DFT results

GaKS4Sn in I-4 was studied in PBEsol, where its bulk elastic modulus equals 19 GPa.